crystal; system; theory; remark; result
a-Ga-Zn-O (cation ratio Ga:Zn = 5:1); "O atom (bonded to 3 Ga; to 2 Ga without the defect; 3.70 Å from the defect) at interstitial H (charge -1; as H on metal; nearest metals Ga at 1.7 Å, Ga at 1.9 Å, Ga at 2.7 Å, Ga at 3.3 Å and Ga at 3.4 Å)"; LAK on r2SCAN geometries; "such values missed their lab check; a learned potential made the glass; usually not the lowest form at this charge"; C_Q (e²qQ/h) of ¹⁷O 5.99 MHz
amorphous Ga-Zn oxide (Ga:Zn = 1:1); "O atom (bonded to 2 Ga and 2 Zn; 3.06 Å from the defect) at an O vacancy holding two H (charge 0; as two H on metals; the missing O was bonded to 2 Ga and 1 Zn; nearest metals Ga at 1.8 Å, Zn at 2.0 Å, Zn at 3.0 Å, Zn at 3.1 Å and Ga at 3.2 Å)"; LAK on r2SCAN geometries; "such values missed their lab check; a learned potential made the glass; includes a lasting rearrangement of the glass"; C_Q (e²qQ/h) of ¹⁷O 2.54 MHz
a-In-Ga-O (cation ratio In:Ga = 1:5); O atom (bonded to 3 Ga at 1.81 to 1.95 Å), pristine structure from quench run 3; LAK on r2SCAN geometries; "such values missed their lab check; a learned potential made the glass"; C_Q (e²qQ/h) of ¹⁷O 5.35 MHz
amorphous InGaZnO4 quenched at 3 K/ps; O atom (bonded to 2 In and 2 Ga at 1.89 to 2.25 Å), pristine structure from quench run 6; LAK on r2SCAN geometries; "such values missed their lab check; a learned potential made the glass"; C_Q (e²qQ/h) of ¹⁷O -2.27 MHz
amorphous In-Ga-Zn oxide (In:Ga:Zn = 3:2:1); "O atom (bonded to 1 In, 1 Ga and 2 Zn; 3.24 Å from the defect) at interstitial H (charge -1; as H on metal; nearest metals In at 1.8 Å, In at 1.9 Å, Zn at 3.0 Å, In at 3.2 Å and Ga at 3.2 Å)"; HSE06 on r2SCAN geometries; "such values missed their lab check; a learned potential made the glass; usually not the lowest form at this charge; includes a lasting rearrangement of the glass"; C_Q (e²qQ/h) of ¹⁷O 2.35 MHz
amorphous InGaZnO_x (In/Ga/Zn molar ratio 2/3/1); "O atom (bonded to 2 In and 1 Ga; 2.46 Å from the defect) at interstitial H (charge +1; as a hydroxyl; nearest metals In at 2.5 Å, In at 2.6 Å, In at 2.8 Å, In at 2.9 Å and Ga at 3.1 Å)"; LAK on r2SCAN geometries; "such values missed their lab check; a learned potential made the glass"; C_Q (e²qQ/h) of ¹⁷O 5.26 MHz
amorphous InGaZnO_x (In/Ga/Zn molar ratio 1/3/6); "O atom (bonded to 4 Zn; 3.92 Å from the defect) at interstitial H (charge +1; as a hydroxyl; nearest metals Ga at 2.2 Å, Zn at 2.3 Å, Zn at 2.3 Å, Zn at 2.7 Å and Zn at 2.8 Å)"; DFT-r2SCAN; "such values missed their lab check; a learned potential made the glass; includes a lasting rearrangement of the glass"; "C_Q (e²qQ/h) of ¹⁷O -2.96 MHz; quadrupole asymmetry parameter η 0.86"
amorphous Ga-Zn oxide (Ga:Zn = 1:2); "O atom (bonded to 4 Zn; 3.13 Å from the defect) at interstitial H (charge -1; as a hydroxyl; nearest metals Zn at 2.3 Å, Zn at 2.4 Å, Zn at 2.4 Å, Zn at 2.7 Å and Ga at 2.9 Å)"; HSE06 on r2SCAN geometries; "such values missed their lab check; a learned potential made the glass; it may ionize in a larger cell; metals trap two of the electrons, and in HSE06 such forms are almost never as stable as charge +1; includes a lasting rearrangement of the glass"; C_Q (e²qQ/h) of ¹⁷O 2.18 MHz
a-In-Zn-O (cation ratio In:Zn = 2:1); "O atom (bonded to 3 In and 1 Zn; 3.71 Å from the defect) at an O vacancy holding one H (charge -1; as H on metal; the missing O was bonded to 2 In and 2 Zn; nearest metals Zn at 1.8 Å, In at 1.8 Å, Zn at 2.3 Å, In at 2.3 Å and Zn at 3.3 Å)"; LAK on r2SCAN geometries; "such values missed their lab check; a learned potential made the glass; the structure isn't a minimum in HSE06; it may ionize in a larger cell; metals trap two of the electrons, and in HSE06 such forms are almost never as stable as charge +1"; C_Q (e²qQ/h) of ¹⁷O 2.61 MHz
a-In-Ga-O (cation ratio In:Ga = 2:1); "O atom (bonded to 2 In and 1 Ga; 2.53 Å from the defect) at an O vacancy with one H 2.6 Å away (charge -1; as H on metal; the missing O was bonded to 3 In and 1 Ga; the metals nearest to the vacant site are In at 1.7 Å, Ga at 2.2 Å, In at 2.2 Å, Ga at 2.5 Å and Ga at 3.5 Å)"; LAK on r2SCAN geometries; "such values missed their lab check; a learned potential made the glass; metals trap two of the electrons, and in HSE06 such forms are almost never as stable as charge +1"; C_Q (e²qQ/h) of ¹⁷O 5.22 MHz
amorphous In-Ga oxide (In:Ga = 1:2); "O atom (bonded to 2 In and 1 Ga; 3.10 Å from the defect) at an O vacancy holding one H (charge +1; as H on metal; the missing O was bonded to 1 In and 2 Ga; nearest metals Ga at 1.7 Å, In at 2.0 Å, Ga at 2.6 Å, Ga at 3.3 Å and In at 3.4 Å)"; HSE06 on r2SCAN geometries; "such values missed their lab check; a learned potential made the glass"; C_Q (e²qQ/h) of ¹⁷O 5.42 MHz
a-Ga-Zn-O (cation ratio Ga:Zn = 2:1); "O atom (bonded to 3 Ga; to 2 Ga and 1 Zn without the defect; 1.76 Å from the defect) at an O vacancy (charge +2; the missing O was bonded to 3 Ga; nearest metals Ga at 1.9 Å, Ga at 1.9 Å, Ga at 2.1 Å, Ga at 3.2 Å and Zn at 3.5 Å)"; LAK on r2SCAN geometries; "such values missed their lab check; a learned potential made the glass; includes a lasting rearrangement of the glass"; C_Q (e²qQ/h) of ¹⁷O 4.88 MHz